DFT results

Within MACE-MPA-0+D3(BJ) (machine-learned potential), ZrSe₂Br₂ (C2/m) (-2.4% biaxial strain parallel to (001)) is found to have a lowest zone-center optical phonon frequency (negative if imaginary) of 59.02 cm-1.